formula; symmetry; method; ħω_p [eV]; rms electron group velocity at E_F [×10⁵ m/s]; ρ_0λ product [×10⁻¹⁶ Ω m²]; lowest free-carrier plasma energy [eV]; largest principal value of ω_p [eV]; ρλ along the most favorable axis [×10⁻¹⁶ Ω m²]
HfNiP; P63/mmc; r²SCAN; 3.94; 4.06; 14.0; 3.91; 3.99; 13.4
K2O6PaTe; P4mm; r²SCAN; 1.83; 3.74; 58.2; 1.13; 2.74; 26.6